Simulation summary

At the r²SCAN+rVV10 level, Cs2RbSr2Br7 (space group I4/mmm) shows a CBM effective mass of 0.40 mₑ.

According to r²SCAN+rVV10, monoclinic Cs2 Cu2 Np1 Te4 (space group C2/m, monoclinic) has a CBM effective mass of 3.00 mₑ.

According to r²SCAN, rhombohedral As2 Ba1 Nb2 O11 (space group R-3m, rhombohedral) has a CBM effective mass of 0.89 mₑ.

At the r²SCAN+rVV10 level, triclinic Br1 I1 S2 Zr1 (space group P-1, triclinic) shows a CBM effective mass of 3.50 mₑ.

At the r²SCAN+rVV10 level, cubic Br3 Ca1 Fr1 (space group Pm-3m, cubic) shows a CBM effective mass of 0.32 mₑ.

At the r²SCAN+U level, PbCo(SeO4)2 (space group C2/m) shows a CBM effective mass of 0.64 mₑ.

According to r²SCAN+rVV10, triclinic C$_{14}$H$_{11}$F$_{2}$N$_{3}$S (space group P-1, triclinic) has a CBM effective mass of 7.20 mₑ.

According to r²SCAN+U, Mn(BF4)2 (space group Pnma) has a CBM effective mass of 40.00 mₑ.

At the r²SCAN+U level, monoclinic Cd1 Cl1 Mn1 O2 (space group P2$_{1}$/m, monoclinic) shows a CBM effective mass of 1.20 mₑ.

At the r²SCAN+rVV10 level, monoclinic Au1 Cl2 H1 Rb4 (space group P2/m, monoclinic) shows a CBM effective mass of 0.56 mₑ.

At the r²SCAN+U+rVV10 level, monoclinic Cl6 Np1 Ti1 (space group C2/m, monoclinic) shows a CBM effective mass of 1.60 mₑ.

According to r²SCAN+rVV10, hexagonal As1 K1 Sn1 (space group P6$_{3}$mc, hexagonal) has a CBM effective mass of 0.12 mₑ.